Calculated properties

perovskite-structured KTaO₃, (110) film at -2% biaxial strain, space group Cmmm, pseudocubic axes a ≤ b / PBEsol on r2SCAN+rVV10 geometries (remark: this method missed its lab check) / electronic contribution to the permittivity along a: 5.45 / high-frequency dielectric constant along b: 5.45 / high-frequency dielectric constant along c: 5.38
(Dy, Ta) co-doped rutile TiO₂ with 1 Dy and 1 Ta on Ti sites in 16 formula units, lowest arrangement found, stress-free, space group Cm, the ideal rutile cell's axes a ≤ b / PBEsol on r2SCAN+rVV10 geometries (remark: this method missed its lab check; the rutile cell can't hold a distortion that may lower it) / electronic contribution to the permittivity along a: 6.98 / high-frequency dielectric constant along b: 6.98 / high-frequency dielectric constant along c: 8.14